compound & system & method & remark & result \\
\hline
dissociative attachment (e + BS → B + S⁻, gas phase) & - & ωB97M-V//ωB97X-D3(BJ) & not checked against measurements & thermodynamic threshold (T = 0 K) 3.61 eV \\
Mo(110)-(2×1) with 0.5 ML of O in threefold hollow sites & surface Mo atom (bonded to O and 10 Mo, and to Cl of the adsorbate; 1.1 Å below the adsorbate-free surface's top heavy atom; one of 2 alike) beside intact adsorbed MoCl5, adsorbed at a surface density of 0.89 × 10¹⁴ per cm² & PBEsol ΔSCF on r²SCAN+rVV10 geometries & its lab check passed, but had no case like this; partly dissociated, with a bond stretched by over 18%; at best metastable, as a reacted form is lower & Mo 3d5/2 core-electron binding energy (CEBE) from E$_{F}$ on a scale anchored to one measured line 228.10 eV; Mo 3d5/2 BE shift from the substrate signal 0.21 eV \\